Within r2SCAN+rVV10, P63mc CdS(0001)B on P-3m1 Li2CeP2(0001), fit 2 is found to have a work per unit area to separate the interface into two free surfaces of 1.09 J m-2, a shortest interfacial contact distance of 2.33 Å and an interfacial dipole of 1.31 eV.

a rock-salt LiI(111)/rhombohedral InGaZnO4(11-20) stack was studied in r2SCAN+rVV10, where its work per unit area to separate the interface into two free surfaces equals 0.848 J m-2, its shortest interfacial contact distance equals 1.81 Å and its interfacial dipole equals 0.0772 eV.

Within r2SCAN+rVV10, a L21 Co2FeAl(110)/tetragonal SnO2(100) stack (remark: this method failed a lab check: work of separation) is found to have a work per unit area to separate the interface into two free surfaces of 2.42 J m-2.

Within r2SCAN+rVV10, a cubic AgBr(100)/cubic BaZrO3(100) stack is found to have a work per unit area to separate the interface into two free surfaces of 0.912 J m-2, a shortest interfacial contact distance of 2.78 Å and an interfacial dipole of 1.70 eV.

a monoclinic NbAs2(20-1)/rock-salt LiH(100) stack was studied in r2SCAN+rVV10 (remark: this method failed a lab check: work of separation), where its work per unit area to separate the interface into two free surfaces equals 0.518 J m-2.

Pnma SrSnO3(010) on C2/c Li3TaO4(001) was studied in r2SCAN+rVV10, where its work per unit area to separate the interface into two free surfaces equals 2.51 J m-2, its shortest interfacial contact distance equals 2.02 Å and its interfacial dipole equals -0.131 eV.

a body-centered tetragonal In(101)/hexagonal WS2(0001) stack was studied in r2SCAN+rVV10 (remark: this method failed a lab check: work of separation), where its work per unit area to separate the interface into two free surfaces equals 0.465 J m-2.

Within r2SCAN+rVV10, a tetragonal Hf2Si(101)/cubic ZnS(110) stack (remark: this method failed a lab check: work of separation) is found to have a work per unit area to separate the interface into two free surfaces of 2.05 J m-2.